Simulation summary

DFT-LDA run on PdNiGeSi (010) surface in P2₁/m, 5.1 Å thick film (remark: doubtful) finished: density of states within about 0.2 eV of the Fermi level = 0.402 states/eV per atom
DFT (PBE) run on NiHfO₃ in R-3 finished: largest spin moment on one atom = 1.572 μB
PBE+D4 run on rhombohedral antimony triselenide, nanosheet, 2-layer finished: electron affinity = 4.89 eV; vs experiment: Sb2Se3 (Pnma): electron affinity 4.15 eV
DFT (PBEsol) run on α-Si3N4 in P31c, C substituting for N (site 4 of 4), 1 in 16 finished: lattice constant a = 7.831 Å, lattice constant c = 5.654 Å, mean distance from the doped site to its 3 nearest neighbours = 1.816 Å, change in volume per atom = 0.986 %
r2SCAN+rVV10 run on ordered Hf₀.₅Zr₀.₅Se₂ in P-3m1, neutral point defect v_Hf, calculated in a cell of 24 atoms (remark: doubtful: the moment doesn't fit the electron count, so bands are partly filled on this k-mesh) finished: calculated gap between filled and empty levels = 0.000 eV
PBE0@PBE run on SrMgF₄ (strontium magnesium fluoride) in Cmc2₁, (010) slab, 7.4 Å thick film finished: ionization energy = 10.29 eV
DFT (PBEsol) run on Hg2MgZn3Se6 in P1 finished: electron effective mass = 0.06 electron masses
HSE06@PBE run on Hf2PS2Cl in Pm, sheet, 1 layer finished: calculated band gap = 0.98 eV
PET-MAD-S 1.6 (machine-learned potential) run on Nb₂W₂S₇Se in P3m1, neutral point defect v_S (site 4 of 7), 36-atom supercell, referenced to the pure elements (remark: doubtful: it includes the strain energy of another functional's geometry) finished: formation energy = 3.65 eV
rev-vdW-DF2 run on In2BrI in Amm2, sheet, 2 layers (remark: doubtful) finished: ionization energy = 4.79 eV
DFT (PBE) run on In (indium) in I4/mmm, (110) slab, 7.3 Å thick film (remark: doubtful) finished: density of states within about 0.2 eV of the Fermi level = 0.583 states/eV per atom
PET-OMAD-S (machine-learned potential) run on ordered MoGe₀.₅Si₁.₅ in Amm2 finished: formation energy = -0.49 eV per atom
DFT (PBE) run on PdPtTe2 in C2/m, (001) surface, 6.8 Å film finished: density of states within about 0.2 eV of the Fermi level = 0.541 states/eV per atom
PW91 run on ordered Ge₀.₅Si₀.₅O₂ (100) surface in Cmmm, 15.3 Å thick film finished: ionization energy = 8.02 eV
r2SCAN meta-GGA run on 3C-SiC in F-43m, Ga substituting for Si, 1 in 16 finished: lattice constant a = 4.373 Å, change in volume per atom = 1.259 %
RPBE run on SnSi₃C₂Ge₂ in P3m1, point defect In_Sn, 1/4 substitution (remark: doubtful: it includes the strain energy of another functional's geometry) finished: substitution energy = -0.28 eV
DFT (PBE) run on TaWMo (11-20) surface in P3m1, 6.8 Å thick film finished: work function = 4.70 eV
BLYP run on Sn₂SiGe₃ in P3m1 finished: density of states within about 0.2 eV of the Fermi level = 0.037 states/eV per atom
HSE06@PBE run on ordered Mg₀.₅Cd₀.₅Se (11-20) surface in P3m1, 8.6 Å thick film finished: ionization energy = 6.67 eV
DFT (PBE) run on chalcopyrite copper aluminum ditelluride (110) surface, 8.6 Å thick film finished: electron affinity = 4.03 eV
optB86b-vdW run on MoN in P63/mmc, under -0.8% of biaxial strain in the (0001) plane finished: density of states within about 0.4 eV of the Fermi level = 0.404 states/eV per atom
DFT-LDA run on Sr₂SnS₄ in Ama2, neutral point defect v_Sr (8-fold site), 28-atom supercell, referenced to the pure elements (remark: doubtful: it includes the strain energy of another functional's geometry) finished: formation energy = 7.94 eV
DFT-LDA run on Si5C3SnGe in Cm finished: density of states within about 0.4 eV of the Fermi level = 0.197 states/eV per atom
rVV10 run on SnGe₂ZnO₄ in Pmm2 finished: hole mass (harmonic mean over directions) = 0.922 m_e